Computed values

When a surface Zn atom (bonded to 3 S, and to O of the adsorbate; 2.2 Å below the adsorbate-free surface's top heavy atom) beside reacted O3 (split into HO2 (with H from the slab, on S) and HOS (with SH from the slab, on Zn)) on sphalerite-type ZnS(110) with one H2S for each top-layer Zn, one third of them dissociated into SH and H (adsorbed at an areal density of 0.82/nm²) is calculated with PBEsol ΔSCF on r2SCAN+rVV10 geometries (remark: its lab check passed, but had no case like this; the surface is metastable, as it has a lower form; its calibration, in a metal, may not carry over; other products may be lower), the Zn 2p3/2 BE (vs. E_vac of the adsorbate-free surface, one-point calibration to experiment) is 1026.82 eV. We ran RPBE ΔSCF on r2SCAN+rVV10 geometries on a Zn atom (in C2H5Zn; bonded to C, and to 4 Cu of the surface) of the adsorbed product of the step ZnEt2 → ZnEt* + Et* on Cu(100) (clean surface) (adsorbed at an areal density of 0.99/nm²) (remark: its lab check passed, but had no case like this; its calibration, in a metal, may not carry over; the product may have lower forms) and found that its Zn 2p3/2 binding energy (referenced to the Fermi level, calibrated to one measured line) is 1021.18 eV. When a surface Zn atom (bonded to 3 O, and to S of the adsorbate; 1.4 Å below the adsorbate-free surface's top heavy atom) beside intact adsorbed H2S on hydroxyl-terminated wurtzite ZnO(0001) with bridging OH at a surface density of 5.6 nm⁻² (adsorbed at an areal density of 0.92/nm²) is calculated with PBEsol ΔSCF on r2SCAN+rVV10 geometries (remark: its lab check passed, but had no case like this; the slab has an unscreened polarization field; the slab's own field lowers the top's lines by roughly 0.2 eV against the substrate's; its calibration, in a metal, may not carry over; at best metastable, as a reacted form is lower; a bond of the surface opens), the Zn 2p3/2 BE (vs. E_vac of the adsorbate-free surface, one-point calibration to experiment) is 1024.49 eV. We ran r2SCAN ΔSCF on r2SCAN+rVV10 geometries on a Zn atom (in HOZn; bonded to O, and to 2 O of the surface) of the adsorbed product of the step O-ZnEt* + H2O → O-Zn(OH)* + C2H6 (earlier: ZnEt2 binds at O-H and loses Et as C2H6) on hydroxylated bixbyite In2O3(111) surface with 3.4 bridging OH groups per nm² (adsorbed at an areal density of 0.56/nm²) (remark: its lab check passed, but had no case like this; its calibration, in a metal, may not carry over; the product may have lower forms) and found that its Zn 2p3/2 BE (vs. E_vac of the adsorbate-free surface, one-point calibration to experiment) is 1026.71 eV.